Calculated properties

a-SiO2 with a free-OH surface coverage of 1.4 groups/nm², etch step (*O)3Si(OH) + HCl(g) → (*O)3SiCl + H2O(g) (HCl replacing OH), Si center with Si-O distances of 1.62, 1.63, 1.65 and 1.66 Å before reaction, 1.62 Å bond cleaved, 1.45 nm² simulation cell / transition-state theory on rev-vdW-DF2//r2SCAN+rVV10 (remark: r2SCAN+rVV10 missed its lab check on barriers; one patch of a glass that a learned potential made; one site of one small amorphous model; the surface is metastable, as it has a lower form) / log₁₀[r(1 Torr, 25 °C)/s⁻¹] for reaction from the gas phase (r per free site) -10.6 / log₁₀[r(1 Torr, 250 °C)/s⁻¹] for reaction from the gas phase (r per free site) -5.0 / log₁₀[r(1 Torr, 600 °C)/s⁻¹] for reaction from the gas phase (r per free site) -2.0 / log₁₀[k(25 °C)/s⁻¹] for reaction from the adsorbed complex -6.6 / log₁₀[k(250 °C)/s⁻¹] for reaction from the adsorbed complex 1.2 / log₁₀[k(600 °C)/s⁻¹] for reaction from the adsorbed complex 5.3
Si(100)-2×1 slab with one OH on every dimer atom on one side of the row and one H on every dimer atom on the other, reaction O-H* + BCl3 → O-BCl2* + HCl (first ligand exchange), lateral cell size 1.18 nm² / transition-state theory on HSE06-D3(BJ)//r2SCAN+rVV10 with a CCSD(T) cluster correction (remark: r2SCAN+rVV10 missed its lab check on barriers) / log10 of the pseudo-first-order rate constant (s⁻¹) for reaction of a free site with the gas at 1 Torr and 200 °C 0.3 / log10 of the pseudo-first-order rate constant (s⁻¹) for reaction of a free site with the gas at 1 Torr and 300 °C 0.4 / log10 of the pseudo-first-order rate constant (s⁻¹) for reaction of a free site with the gas at 1 Torr and 400 °C 0.5 / log10(k_f/s⁻¹) at 100 °C starting from the adsorbed pre-reaction complex -1.4 / log10(k_f/s⁻¹) at 200 °C starting from the adsorbed pre-reaction complex 1.7 / log10(k_f/s⁻¹) at 300 °C starting from the adsorbed pre-reaction complex 3.7
clean Si(001)-2×1, with its top three layers of Ge, reaction Si2H6(g) → SiH3* + SiH3* (dissociative adsorption; the two halves go to the two atoms of one dimer) at whichever two nearby dimer atoms give the lowest path (bare Ge and bare Ge), 2.36 nm² cell / transition-state theory on HSE06-D3(BJ)//r2SCAN+rVV10 (remark: r2SCAN+rVV10 missed its lab check on barriers) / log10 of the gas-surface reaction rate in s⁻¹ per free site at a reactant gas pressure of 1 Torr and 400 °C -0.8 / log10 of the gas-surface reaction rate in s⁻¹ per free site at a reactant gas pressure of 1 Torr and 600 °C -0.2 / log10 of the gas-surface reaction rate in s⁻¹ per free site at a reactant gas pressure of 1 Torr and 800 °C 0.3 / log10 of the gas-surface reaction rate in s⁻¹ per free site at a reactant gas pressure of 1 Torr and 1000 °C 0.7 / lg(k/s⁻¹), adsorbed state → TS, at 400 °C 4.5 / lg(k/s⁻¹), adsorbed state → TS, at 600 °C 6.2